DFT results

Ba3SrPd4Te4 (C2); HSE06; average bond length from Ba to its 12 closest atoms 3.547 Å; average bond length from Sr to its 12 closest atoms 3.531 Å
Ba3SrAg4As2Sb2 (Cm); r²SCAN; average bond length from Ba to its 12 closest atoms 3.557 Å; average bond length from Sr to its 12 closest atoms 3.495 Å